Calculated properties

formula & symmetry & case & functional & result \\
\hline
Co5CuAl6 & Cmmm & neutral Co vacancy (site 2 of 3), 36-atom cell & HSE06 & density of states within about 0.4 eV of the Fermi level 0.235 states/eV per atom; spin polarisation near the Fermi level 5.08 %; net spin moment of the cell 12.31 μB; largest spin moment on one atom 1.271 μB \\
O$_{2}$V(R) & - & Mo atom occupying a vanadium lattice site, 1 out of 8 & r2SCAN & density of states within about 0.4 eV of the Fermi level 0.370 states/eV per atom; spin polarisation near the Fermi level 97.07 %; net spin moment of the cell 9 μB; largest spin moment on one atom 1.225 μB \\
Ag5Cu2 & I4/mmm & Au substituting for Ag (site 3 of 3), 1 in 25 & r2SCAN & density of states within about 0.4 eV of the Fermi level 0.269 states/eV per atom \\
Al$_{4}$Ir$_{2}$NiPt & P4mm, no. 99 & neutral Al-site vacancy (next to 6 Al, 4 Ir and 4 Pt), supercell size: 32 atoms & r2SCAN & density of states within about 0.4 eV of the Fermi level 0.318 states/eV per atom \\
MoReS$_{8}$Sn$_{2}$ & P$\bar{6}$m2, no. 187 & Al atom occupying a Sn lattice site, 12.5% Al substitution & r2SCAN+rVV10 & density of states within about 0.4 eV of the Fermi level 0.195 states/eV per atom \\
Ti4Ta3NbC8 & C2/m & P substituting for C (site 2 of 4), 6.25% P & HSE06 & density of states within about 0.4 eV of the Fermi level 0.256 states/eV per atom \\
Cu$_{3}$O$_{5}$Sr$_{2}$ & Cmmm, no. 65 & Ca atom occupying a Sr lattice site, 1 out of 8 & BEEF-vdW & density of states within about 0.4 eV of the Fermi level 0.265 states/eV per atom \\
CoCu$_{7}$ & I4/mmm, no. 139 & neutral Co on the Cu site (site 3 of 3), supercell size: 32 atoms & r2SCAN & density of states within about 0.4 eV of the Fermi level 0.377 states/eV per atom; largest spin moment on one atom 1.883 μB \\
Ba5Au2Ga & I4/mcm & neutral Ga vacancy, 32-atom cell & PBEsol & density of states within about 0.4 eV of the Fermi level 1.040 states/eV per atom \\
C$_{2}$NOZr$_{4}$ & R$\bar{3}$m, no. 166 & neutral N-site vacancy, supercell size: 32 atoms & OFR2 & density of states within about 0.4 eV of the Fermi level 0.293 states/eV per atom \\
Ba2Au5Ge3 & P-4m2 & neutral Au vacancy (site 3 of 4), 30-atom cell & HSE12s & density of states within about 0.4 eV of the Fermi level 0.331 states/eV per atom \\
Li3MgO & R-3m & - & PBEsol+SOC & density of states within about 0.4 eV of the Fermi level 0.408 states/eV per atom \\
Ag$_{5}$Au$_{5}$Sn$_{2}$ & C2/m, no. 12 & Ga atom occupying a Sn lattice site, 1 out of 6 & PBEsol & density of states within about 0.4 eV of the Fermi level 0.292 states/eV per atom \\
Al8AsP3Sb4 & R-3m & - & LAK & density of states within about 0.4 eV of the Fermi level 0.316 states/eV per atom \\
AgLa$_{3}$Pd$_{2}$ & R$\bar{3}$c, no. 167 & - & GAM & density of states within about 0.4 eV of the Fermi level 1.287 states/eV per atom \\
Li3CdTi4Al4Ga4 & Fmm2 & - & PBEsol & density of states within about 0.4 eV of the Fermi level 0.408 states/eV per atom; energy of mixing from CdTiAlGa and LiTiAlGa in the Pmm2 structure 7.348 meV/atom \\
Ba$_{3}$O$_{9}$Ru$_{2}$Zr & P6$_{3}$/mmc, no. 194 & Mn atom occupying a Ru lattice site, 1 out of 4 & PBEsol+U & density of states within about 0.4 eV of the Fermi level 0.427 states/eV per atom; spin polarisation near the Fermi level 1.54 %; net spin moment of the cell 2.901 μB; largest spin moment on one atom 3.063 μB \\
Pd$_{4}$Sb$_{4}$Sr$_{3}$ & Pmmm, no. 47 & neutral Pd on the Sb site (10-fold site), supercell size: 33 atoms & r2SCAN+SOC & density of states within about 0.4 eV of the Fermi level 0.334 states/eV per atom \\
Pt3Ag & I4/mmm & - & LDA & density of states within about 0.4 eV of the Fermi level 1.133 states/eV per atom \\
BaInP & P4/nmm, no. 129 & neutral Ba-site vacancy, supercell size: 24 atoms & HSE06 & density of states within about 0.4 eV of the Fermi level 0.331 states/eV per atom \\
Ba2HfTaO6 & Fm-3m & K substituting for Ba, 1 in 8 & PBEsol & density of states within about 0.4 eV of the Fermi level 0.162 states/eV per atom \\
Cu3BiSe4 & Pmn21 & - & LDA & density of states within about 0.4 eV of the Fermi level 0.626 states/eV per atom \\
HgSb$_{2}$ & P$\bar{3}$m1, no. 164 & neutral N in an interstitial position, supercell size: 27 atoms & HSE06 & density of states within about 0.4 eV of the Fermi level 0.252 states/eV per atom \\
La6YS8 & I4/mmm & neutral Y interstitial, 30-atom cell & HSE06 & density of states within about 0.4 eV of the Fermi level 0.404 states/eV per atom \\